DFT results

1. diamond cubic Si (Fd-3m), Ga on Si's site next to Sb on Si's site, charge 0: r2SCAN (remark: such values missed their lab check; one k-point can split like atoms by about 0.3 eV; the frozen core may make Si's shifts 10 to 20% too large) mean initial-state Si 2p binding energy shift of 3 atoms at 3.0 Å from the defect centre, relative to the pristine crystal -0.36 eV, mean initial-state Si 2p binding energy shift of 3 atoms at 3.2 Å from the defect centre, relative to the pristine crystal 0.28 eV, mean initial-state Si 2p binding energy shift of 5 atoms at 4.0 Å from the defect centre, relative to the pristine crystal -0.05 eV, mean initial-state Si 2p binding energy shift of 3 atoms at 4.8 Å from the defect centre, relative to the pristine crystal -0.11 eV